Formula & Symmetry & Method & R at λ = 450 nm [%] & R at λ = 550 nm [%] & R at λ = 633 nm [%] & R at λ = 650 nm [%] \\
\hline
Ga$_2$MgBaSi & Imm2, no. 44 & r2SCAN meta-GGA & 58 & 51 & 51 & 51 \\